Simulation summary

Crystal & System & Theory & Remark & Result \\
\hline
porous low-k organosilicate glass (SiCOH) with two methyl groups per three Si atoms (simulated as Si$_{27}$C$_{18}$O$_{45}$H$_{54}$) & one NO molecule, at one cell's lowest site, centred 3.07 Å from the nearest atom of the undisturbed glass, closest contact O to H 2.78 Å & r²SCAN on r²SCAN+rVV10 geometries & not checked against measurements; the glass is a bond-switching model; the search can miss sites where the gas takes an electron or reacts & solution energy (from the free gas, negative if bound) -0.10 eV \\
5-atom Ni nanocluster on the (101) face of α-cristobalite SiO$_2$ carrying 2.4 Me3SiO groups/nm² and 2.4 OH groups/nm² & lowest flat-lying form & r²SCAN+rVV10 & may include a change of the surface itself; an atom lies within the surface; the flat form isn't level & shortest Ni-Ni distance within the cluster 2.22 Å; shortest distance to a surface H atom 1.56 Å; net Bader charge on the cluster 0.42 e; net Hirshfeld spin moment on the cluster 2.1 μB; adhesion energy against the free cluster frozen in this shape (positive if bound) 2.23 eV \\
diffusion of the pair of substitutional Cl and a vacancy on Al sites along the Σ3 (112)[1-10] symmetric tilt grain boundary in L12 Al3Sc & - & DFT-PBEsol & not checked against measurements & segregation energy from the same defect in bulk Al3Sc (negative if bound) -1.53 eV \\
SiO$_2$/Si$_{0.5}$Ge$_{0.5}$(001) strained to Si & Si atom (bonded to 1 H at 1.62 Å, 2 Si at 2.33 to 2.34 Å and 2 Ge at 2.37 to 2.58 Å; bonded to the added H; 8.9 Å into the Si0.5Ge0.5 from the interface) at interstitial H (charge -1; 7.9 Å into the Si0.5Ge0.5 from the interface) in a stack & PBEsol ΔSCF on HSE06 geometries & atoms' shifts narrowly missed their lab check; one small model of the interface; the alloy is an ordered stand-in; the frozen core made Si's shifts 12% too large in test molecules & core-level Si 2p binding-energy shift (relative to the mean line inside the Si0.5Ge0.5 without the defect) -0.41 eV; initial-state part of the Si 2p shift (relative to the mean line inside the Si0.5Ge0.5 without the defect) -0.46 eV; final-state (screening) part of the Si 2p shift (relative to the mean line inside the Si0.5Ge0.5 without the defect) 0.05 eV \\
amorphous InGaZnO4 (cooled at 270 K/ps) & Zn atom (bonded to 4 O; 3.75 Å from the defect) at interstitial H (charge -1; as a hydroxyl; nearest metals Zn at 2.3 Å, Zn at 2.4 Å, In at 3.0 Å, Ga at 3.0 Å and In at 3.0 Å) & HSE06 on r²SCAN geometries & such values missed their lab check; a learned potential made the glass; metals trap two of the electrons, and in HSE06 such forms are almost never as stable as charge +1 & quadrupole coupling C_Q of ⁶⁷Zn -35.5 MHz \\
diamond cubic Si & defect pair of Cr in an interstitial position and a substitutional Zn atom (Cr$_{\mathrm{i}}$–Zn$_{\mathrm{Si}}$), charge -1, spin 5/2, about C3v symmetry, nucleus: Cr with 1 Zn at 2.48 Å and 9 Si at 2.51 to 2.78 Å, part of the defect and with the most spin & r²SCAN on HSE06 geometries & transition-metal guests' couplings missed their lab check; the orbital term is left out, and may be large; in a test radical the isotropic part was over 25% off the all-electron value & isotropic ⁵³Cr hyperfine coupling a 5.54 MHz; axial ⁵³Cr hyperfine coupling b (A∥ = a + 2b) 0.19 MHz \\
pristine (010) facet of Pnma NiSi (smallest lattice constant b) & surface Ni atom (bonded to 4 Si, and to O of the adsorbate; 0.1 Å above the adsorbate-free surface's top heavy atom) beside intact adsorbed Si(OEt)4, coverage 0.44 per nm² & RPBE ΔSCF on r²SCAN+rVV10 geometries & its lab check passed, but had no case like this; the thin slab distorts; the surface is metastable, as it has a lower form; its calibration, in a metal, may not carry over & core-level Ni 2p3/2 binding energy (from the Fermi level, calibrated to one measured line) 852.84 eV \\
Mo(CH3NCH2)(N(CH3)2)3 adsorbed on Mo/Si-terminated tetragonal MoSi2(110) & - & rev-vdW-DF2 & this method missed its lab check & formation energy (against Mo(s), CH4(g), NH3(g) and H2(g)) 5.26 eV \\